Computed values

When the V_Co–O complex in cubic Co-Al compound CoAl in Pm$\bar{3}$m is calculated with r2SCAN (remark: not checked against measurements; run without spin, though r2SCAN would give the crystal moments), the log10 of the vacancy-to-host-atom ratio at which half of the oxygen is trapped at 100 °C is -29.2, the log10 of the vacancy-to-host-atom ratio at which half of the oxygen is trapped at 400 °C is -16.3 and the log10 of the vacancy-to-host-atom ratio at which half of the oxygen is trapped at 800 °C is -10.3.
When NH$_2$* → NH* + H* on W(110) is calculated with RPBE//rev-vdW-DF2 (remark: not checked against measurements), the surface reaction energy ΔE, each adsorbate in its own cell is -0.89 eV.
We ran r2SCAN on a Zn atom (neighbours O at 1.94, 1.95 and 1.95 Å; nearest metal Zn at 2.74 Å; 2.08 Å from the defect) at an O vacancy (charge +1; the missing O was bonded to 4 Zn; nearest metals Zn at 2.0 Å, Zn at 2.1 Å, Zn at 2.2 Å, Zn at 3.2 Å and Zn at 3.3 Å) in amorphous In-Ga-Zn-O (In:Ga:Zn = 1:1:4) (remark: a learned potential made the glass; this form is never the stable one in HSE06) and found that its s-orbital spin population in the atom's PAW sphere is 0.037 electrons, its α minus β p-electron population in the atom's PAW sphere is 0.045 electrons and its l = 2 spin population in the atom's PAW augmentation sphere is 0.009 electrons.
When orthorhombic Ni-Sn compound Ni$_3$Sn in Pmmn (with the a axis shorter than b) is calculated with r2SCAN (remark: not checked against measurements), the ρλ along the a axis at constant λ is 8.78 ×10⁻¹⁶ Ω m², the product of bulk resistivity and electron mean free path for current along b, with constant mean free path is 12.8 ×10⁻¹⁶ Ω m², the (ρ₀λ)_c, constant mean free path is 9.67 ×10⁻¹⁶ Ω m² and the directionally averaged resistivity–mean free path product, constant-λ approximation is 10.2 ×10⁻¹⁶ Ω m².
We ran HSE06 on r2SCAN geometries on a Ga atom (bonded to 5 O; 3.73 Å from the defect) at an O vacancy holding two H (charge 0; as two H on metals; the missing O was bonded to 2 In and 2 Zn; nearest metals In at 1.9 Å, In at 2.2 Å, Zn at 2.3 Å, Zn at 2.3 Å and Ga at 3.4 Å) in amorphous InGaZnO4 of low density (5.24 g/cm³) (remark: such values missed their lab check; a learned potential made the glass) and found that its ⁷¹Ga QCC (C_Q) is -15.6 MHz.
When SiCl$_2$N(C(CH$_3$)(NCH(CH$_3$)$_2$))(CH(CH$_3$)$_2$) adsorbed on the Si termination of NiSi$_2$(111) is calculated with optB88-vdW//rev-vdW-DF2 (remark: the same calculation in rev-vdW-DF2 missed its lab check), the formation energy w.r.t. CH$_4$(g), NH$_3$(g), SiH$_4$(g), HCl(g) and H$_2$(g) is 3.19 eV.
When Si-site Mn in beta-Si$_3$N$_4$ (charge -2, spin 5/2, about Cs symmetry, nucleus: Mn with 4 N at 1.97 to 1.99 Å, part of the defect and with the most spin) is calculated with PBEsol on HSE06 geometries (remark: transition-metal guests' couplings missed their lab check; the orbital term is left out, and may be large), the isotropic ⁵⁵Mn HFC a$_{iso}$ is -90.1 MHz and the A$_{aniso}$(⁵⁵Mn) (A∥ = A$_{iso}$ + 2A_aniso) is -1.82 MHz.
We ran B3LYP-D4/C-PCM with no outer waters on [Hg(C$_2$H$_8$N$_2$)(H$_2$O)$_3$]2+ in water (distorted square pyramidal, singlet, ligand bound by 2 amine N; ligand, in any protonation state: ethylenediamine) and found that its Hg–N_amine bond distance is 2.304 angstrom, its shortest Hg–OH2 bond length is 2.264 angstrom and its largest Hg–O$_w$ bond distance is 2.584 angstrom.
We ran PBE0-D3(BJ) on the gas-phase reaction SnF4(NHMe2) → SnF4 + HNMe2 and found that its length of the Sn-N bond to the dissociating ligand before dissociation is 2.250 angstrom, its total bond order to the leaving ligand (Wiberg-Mayer analysis) is 0.41, its inverse compliance constant of the breaking bond is 119 N/m, its net Bader charge on the leaving group in the reactant is 0.21 e and its ΔE$_{elec}$ for dissociation into unrelaxed fragments is 196 kJ mol⁻¹.
When SiH2 adsorbed on Ru/Si-terminated CsCl-type RuSi(110) is calculated with rev-vdW-DF2, the Bader net charge Q$_{ads}$ is 0.26 e, the work-function difference between the surface with and without the adsorbate, one adsorbate per 0.97 nm² is 0.08 eV and the highest adsorbate normal-mode frequency (harmonic approximation) is 2085 cm^-1.
We ran HISS on V_O near the a-Al$_2$O$_3$/a-InGa$_3$Zn$_2$O$_8$ interface (5.0 Å into the amorphous InGa3Zn2O8 from interface 2, at a site bonded to 2 Ga + 2 Zn) (remark: one site in one model; a metastable level in HSE06; the glass itself may hold the carrier; the same calculation in HSE06 missed its lab check) and found that its E(+1/0) − E$_V$, with E$_V$ of amorphous InGa$_3$Zn$_2$O$_8$ is 2.89 eV.
We ran r2SCAN+rVV10 on free-standing single layer of GaTe with one Ga atom missing (remark: a further charge may be stable) and found that its favoured charge state q for E$_F$ in the middle of the gap is -1 e.
When interstitial H (charge 0; as H on metal; nearest metals Zn at 1.7 Å, Zn at 1.8 Å, Zn at 3.1 Å, Zn at 3.3 Å and Ga at 3.3 Å) in amorphous ternary oxide containing gallium and zinc in a mole ratio of 1 to 5 is calculated with LAK on r2SCAN geometries (remark: not checked against measurements; a learned potential made the glass; the structure isn't a minimum in HSE06; this form is never the stable one in HSE06), the rms width of the whole ESR spectrum from In, Ga and H hyperfine coupling is 4.9 mT, the rms EPR linewidth ΔB$_{rms}$ (whole pattern, In, Ga and H hyperfine structure, top-contributing nucleus left out) is 0.6 mT and the spin PR (fraction of the ~150-atom supercell) is 0.103.
We ran scalar-relativistic r2SCAN on an isolated pair of neutral Al and Xe atoms (lowest electronic state found, relative to the separate atoms) (remark: not checked against measurements) and found that its interatomic potential at 3.25 Å is 0.019 eV and its interatomic potential at 3.5 Å is -0.021 eV.
When a neutral Fe atom interacting with a neutral Ni atom in vacuum (lowest electronic state found, relative to the separate atoms) is calculated with scalar-relativistic ωB97M-V (remark: not checked against measurements), the interatomic potential at 0.6 Å is 594.1 eV, the interatomic potential at 0.7 Å is 327.4 eV, the interatomic potential at 0.8 Å is 190.0 eV, the interatomic potential at 0.9 Å is 112.8 eV, the interatomic potential at 1 Å is 67.61 eV and the interatomic potential at 1.1 Å is 40.69 eV.
When a C atom (in C6H18HfN3; bonded to 3 H and N; one of 6 alike) of the adsorbed product of the step O-H* + Hf(NMe2)4 → O-Hf(NMe2)3* + HNMe2 on OH-terminated amorphous HfO$_2$ (6.7 OH nm⁻²) (coverage 0.84 per nm²) is calculated with HSE06 ΔSCF on r2SCAN+rVV10 geometries (remark: not checked against measurements; one small patch, and a learned potential made the glass; the product may have lower forms), the C 1s core-electron binding energy shift (ΔCEBE) relative to C coordinated by 3 H and one N in the free TDMAH molecule is -0.77 eV.
When the reaction GeH4(g) → GeH3* + H* (dissociative adsorption) at two neighbouring top atoms (bare Si and bare Si) on H-covered Si(111) surface, apart from the reacting sites (1.15 nm² cell) is calculated with HSE06-D3(BJ)//r2SCAN+rVV10 (remark: not checked against measurements), the pre-reaction adsorption energy, negative when bound is -0.27 eV and the E$_{rxn}$ (product vs. separated reactants) is -2.77 eV.
When TiCpCl adsorbed on Si-terminated TiSi(210) (axes b < c < a) is calculated with rev-vdW-DF2, the Bader net charge Q$_{ads}$ is 0.13 e, the work-function difference between the surface with and without the adsorbate, one adsorbate per 0.97 nm² is -0.58 eV and the highest adsorbate normal-mode frequency (harmonic approximation) is 3152 cm^-1.
We ran r2SCAN+rVV10 on rescaled rev-vdW-DF2 geometries on one substitutional oxygen atom on the molybdenum sublattice 2.4 Å below the hexagonal MoSi$_2$(10$\bar{1}$1) surface terminated by silicon (O relaxes off the site) (remark: the same calculation in rev-vdW-DF2 missed its lab check on pure metals; metastable, as the impurity lies over 1 eV lower away from the site) and found that its substitutional formation energy E$_f$ (μ_O from gaseous H$_2$O minus H$_2$, μ_Mo from bulk solid Mo) is 2.68 eV and its energy of segregation from the corresponding site 4.6 Å deep to this site (negative if favorable) is -0.67 eV.
We ran r2SCAN + Landauer transport on the symmetric tilt grain boundary in hcp Ti with tilt axis [1$\bar{1}$00] and grain boundary plane (11$\bar{2}$4) (remark: this method missed its lab check; the boundary changed form in its last relaxation) and found that its resistance–area product (RA) is 7.55 fΩ m², its mean reflection coefficient for electrons is 83.2 % and its conductance per area from the Landauer formula is 0.1103 ×10¹⁵ S/m².
We ran B2GP-PLYP-D3(BJ)//ωB97X-D3(BJ) on NiH⁺ formation from gas-phase NiHCl (e⁻ + NiHCl → NiH⁺ + Cl + 2e⁻) (remark: not checked against measurements) and found that its thermodynamic threshold (T = 0 K) is 11.91 eV.
When a Zn atom (bonded to 5 O; 3.65 Å from the defect) at an O vacancy (charge 0; the missing O was bonded to 2 In and 2 Zn; nearest metals Zn at 1.7 Å, In at 1.8 Å, In at 2.1 Å, Zn at 2.9 Å and Zn at 3.5 Å) in amorphous ternary oxide containing indium and zinc in a mole ratio of 1 to 2 is calculated with LAK on r2SCAN geometries (remark: such values missed their lab check; a learned potential made the glass; it may ionize in a larger cell), the C_Q(⁶⁷Zn) is -16.4 MHz.
When a C atom (bonded to H, 2 C and Mg; C-C 1.39 to 1.44 Å, C-Mg 2.40 Å) of intact adsorbed MgCp2 on Mo(110)-(2×1)-O (θ = 1/2, 3-fold hollow sites) (coverage 0.89 per nm²) is calculated with PBEsol ΔSCF on r2SCAN+rVV10 geometries (remark: its lab check passed, but had no case like this; partly dissociated, with a bond stretched by over 18%), the C 1s XPS peak position on a Fermi-referenced binding-energy scale calibrated with one measured line is 283.99 eV.
We ran TASK on r2SCAN geometries on zinc-blende SiC (3C, F-43m) containing 7.6×10²⁰ In atoms/cm³ in place of 1.56% of the C atoms (periodic array of neutral dopants, at the undoped r2SCAN lattice, no spin-orbit coupling) (remark: not checked against measurements) and found that its magnetic moment per impurity atom is 1 μ_B, its site-projected magnetic moment of In is 0.28 μ_B and its moment carried by the atoms neighbouring indium is 0.19 μ_B.
We ran RPBE on an extra Si atom adsorbed on the terminating Si layer of ThSi$_2$-type LaSi$_2$(112) (ideal cut, lowest-energy termination) (remark: the same calculation in r2SCAN missed its lab check on pure metals' adatoms; this ideal face wouldn't be stable in equilibrium) and found that its migration barrier perpendicular to [$\bar{1}$10] is 1.20 eV.
When adsorbed Cl$_2$ on the hydroxylated ($\bar{1}$11) surface of monoclinic ZrO$_2$, with 4.5 bridging OH groups per nm² (coverage 0.75 per nm², intact) is calculated with r2SCAN+rVV10 (remark: at best metastable, as a reacted form is lower in r2SCAN+rVV10; a bond of the surface opens), the surface distortion energy is 1.15 eV, the deformation energy of the adsorbate is 0.72 eV, the adsorbate-surface interaction energy E$_{int}$ at the adsorbed geometry is -2.80 eV, the non-local van der Waals contribution to the adsorption energy is -0.26 eV, the change in zero-point vibrational energy on adsorption is 0.03 eV and the harmonic wavenumber of the highest-frequency adsorbate mode is 369 cm^-1.
We ran ωB97M-V/SMD//B3LYP-D4 on the aqueous SiH$_2$(GeH$_3$)-GeH$_3$ + HF + H$_3$O⁺ reaction (Si–Ge cleavage, SiGe cluster model) (3 further explicit waters, etchant at 1 mol/L, its parts already together, direct path with no adduct) (remark: this method missed its lab check; ωB97M-V's barriers for Ge and SiGe are far above those from measured etch rates) and found that its gas-phase electronic contribution to ΔG‡ at 25 °C is 172.1 kJ mol⁻¹, its implicit-solvent correction to the activation free energy at 25 °C is -112.2 kJ mol⁻¹, its ZPE correction to the activation free energy at 25 °C is 11.5 kJ mol⁻¹, its thermal enthalpy component of the free energy barrier at 25 °C is 0.4 kJ mol⁻¹ and its entropic contribution (−TΔS‡) to the Gibbs free energy of activation at 25 °C is 53.3 kJ mol⁻¹.
We ran r2SCAN+rVV10 on a cluster of 3 Ag atoms on the bare (0001) surface of α-Al$_2$O$_3$ (lowest flat-lying form) (remark: the flat form isn't level) and found that its shortest intracluster Ag–Ag distance is 2.65 angstrom, its d$_{min}$(O_surf) is 2.29 angstrom, its net atomic charge summed over the cluster, Bader method is 0.03 e, its net spin magnetization of the cluster by Hirshfeld partitioning is 0.6 μ_B and its cluster/support interaction energy with the isolated cluster kept at its adsorbed geometry (positive for attraction) is 2.53 eV.
We ran r2SCAN on an O atom (bonded to 1 In and 3 Zn; 3.13 Å from the defect) at interstitial H (charge -1; as H on metal; nearest metals Zn at 1.7 Å, In at 1.9 Å, Zn at 2.6 Å, Zn at 2.8 Å and Zn at 3.2 Å) in amorphous ternary oxide containing indium and zinc in a mole ratio of 1 to 3 (remark: such values missed their lab check; a learned potential made the glass; usually not the lowest form at this charge; the sign means little, as η is near 1) and found that its nuclear quadrupole coupling constant C_Q of ¹⁷O is -1.46 MHz and its quadrupole asymmetry parameter η is 0.97.
When gaseous GeH(NMe2) (name: (dimethylamido)hydridogermanium) is calculated with ωB97M-V//ωB97X-D3(BJ), the Ge 4p contribution to the orbital from which the electron is removed in vertical ionisation is 50 %, the Ge 4s contribution to the orbital from which the electron is removed in vertical ionisation is 22 %, the H 1s contribution to the orbital from which the electron is removed in vertical ionisation is 19 % and the r$_{rms}$ of the orbital vacated on vertical ionisation is 1.7 angstrom.
When gaseous POI2 (name: diiodooxophosphorus) is calculated with ωB97M-V//ωB97X-D3(BJ), the energy change of the cation on relaxation from the neutral geometry is -0.88 eV and the anion energy change on optimisation from the neutral molecule's geometry is -0.82 eV.
When an O atom (bonded to 4 In; 3.11 Å from the defect) at an O vacancy holding one H (charge +1; as H on metal; the missing O was bonded to 3 In; nearest metals In at 2.1 Å, In at 2.2 Å, In at 2.3 Å, In at 3.5 Å and In at 3.8 Å) in amorphous In-Ga-Zn-O (In:Ga:Zn = 10:1:1) is calculated with r2SCAN (remark: such values missed their lab check; a learned potential made the glass), the nuclear quadrupole coupling constant C_Q of ¹⁷O is 1.26 MHz and the quadrupole asymmetry parameter η is 0.46.